DFT (PBEsol) predicts that CsRbLi2Te2 (P4mm, #99) (in the CsRbLi2Se2 lattice) has a softest optical mode frequency at q = 0 (negative if unstable) of 57.19 cm-1, a one-third of the trace of the high-frequency dielectric tensor of 5.241, a mean long-wavelength refractive index of 2.289 and a birefringence n∥ − n⊥ relative to the optic axis of -0.097. DFT (PBEsol) predicts that GaPSSe3 (P1) (+0.5% biaxial strain in the (001) plane) has a softest optical mode frequency at q = 0 (negative if unstable) of 52.94 cm-1, a one-third of the trace of the high-frequency dielectric tensor of 7.375 and a mean long-wavelength refractive index of 2.716. DFT (PBEsol) gives K2NaLiS2 (P-4m2, #115) a softest optical mode frequency at q = 0 (negative if unstable) of 94.95 cm-1, an orientation-averaged phonon thermal conductivity at 300 K of 1.421 W/mK, a κL perpendicular to c at 300 K of 1.382 W/mK, a κph ∥ c at 300 K of 1.498 W/mK, an orientation-averaged phonon thermal conductivity at 300 K for isotopically pure material of 1.424 W/mK and a one-third of the trace of the high-frequency dielectric tensor of 3.650. HSE06 hybrid DFT gives Sr3SSe2 (P-3m1) (-0.5% uniaxial strain along [1-100]) a softest optical mode frequency at q = 0 (negative if unstable) of 77.91 cm-1.